Calculated properties

r2SCAN+rVV10 gives LiBH4 in I-4 a mass per unit volume of 0.73 g cm⁻³ and an E_coh of 3.23 eV per atom. In the lab, LiBH4 (Pnma) shows a density of 660 kg/m³ (298 K).

HSE gives Br10 Pd1 Y6 in P1̄, No. 2 a computed Eg (direct) of 0.86 eV.